{"formula": "SrCoO3", "sg": "Pm-3m", "case": "same cell size and shape as CaCoO3", "xc": "GGA-PBEsol", "mean nearest-neighbour (NN) spacing [Å]": 2.005, "mean distance d_avg of the 12 nearest atoms from the Sr site [Å]": 2.619}
{"formula": "MgZnO2", "sg": "Cm", "case": "under uniaxial strain of +4.5% in the [001] direction, other dimensions fixed", "xc": "GGA-PBE", "mean nearest-neighbour (NN) spacing [Å]": 2.018, "shortest Zn–neighbor distance in the first coordination shell [Å]": 2.026, "maximum first-shell bond length around zinc [Å]": 2.057}
{"formula": "Hf2Zr2CN3", "sg": "R-3m", "case": "biaxially strained by +3% in the (0001) plane, cell otherwise fixed", "xc": "GGA-PBE", "mean nearest-neighbour (NN) spacing [Å]": 2.313, "shortest C–neighbor distance in the first coordination shell [Å]": 2.337, "maximum first-shell bond length around carbon [Å]": 2.337}
{"formula": "W2Mo3", "sg": "C2/m", "case": "under uniaxial strain of +2% in the [001] direction, other dimensions fixed", "xc": "r²SCAN", "mean nearest-neighbour (NN) spacing [Å]": 2.743, "shortest Mo–neighbor distance in the first coordination shell [Å]": 2.742, "maximum first-shell bond length around molybdenum [Å]": 2.796}
{"formula": "HfZrO4", "sg": "Pc", "case": "biaxially strained by -2.4% in the (001) plane, cell otherwise fixed", "xc": "r²SCAN", "mean nearest-neighbour (NN) spacing [Å]": 2.036, "shortest O–neighbor distance in the first coordination shell [Å]": 2.003, "maximum first-shell bond length around oxygen [Å]": 2.202}
{"formula": "SrRuO3", "sg": "Pnma", "case": "-3% uniaxial strain along [001], other dimensions held", "xc": "GGA-PBEsol", "mean nearest-neighbour (NN) spacing [Å]": 2.052, "shortest O–neighbor distance in the first coordination shell [Å]": 1.956, "maximum first-shell bond length around oxygen [Å]": 1.974}
{"formula": "Ga2PAs", "sg": "P3m1", "case": "on the lattice of In2PAs", "xc": "GGA-PBEsol", "mean nearest-neighbour (NN) spacing [Å]": 2.564, "mean distance d_avg of the 4 nearest atoms from the Ga site [Å]": 2.591}
{"formula": "hexagonal-diamond Ge", "sg": "P63/mmc", "case": "+2.4% uniaxial strain along [11-20], other dimensions held", "xc": "GGA-PBEsol", "mean nearest-neighbour (NN) spacing [Å]": 2.471, "shortest Ge–neighbor distance in the first coordination shell [Å]": 2.471, "maximum first-shell bond length around germanium [Å]": 2.485}
{"formula": "Y3AlO6", "sg": "R3", "case": "same cell size and shape as In3AlO6", "xc": "GGA-PBEsol", "mean nearest-neighbour (NN) spacing [Å]": 1.966, "mean distance d_avg of the 6 nearest atoms from the Y site [Å]": 2.225}
{"formula": "VAl3", "sg": "I4/mmm", "case": "same cell size and shape as NbAl3", "xc": "GGA-PBEsol", "mean nearest-neighbour (NN) spacing [Å]": 2.705, "mean distance d_avg of the 12 nearest atoms from the V site [Å]": 2.817}
{"formula": "Hf3Ti2O10", "sg": "I4/mmm", "case": "same cell size and shape as Hf3Zr2O10", "xc": "r²SCAN", "mean nearest-neighbour (NN) spacing [Å]": 2.181, "mean distance d_avg of the 8 nearest atoms from the Ti site [Å]": 2.170}
{"formula": "SnIn2Se4", "sg": "I-4m2", "case": "same cell size and shape as SnAs2Se4", "xc": "r²SCAN", "mean nearest-neighbour (NN) spacing [Å]": 2.734, "mean distance d_avg of the 6 nearest atoms from the In site [Å]": 2.764}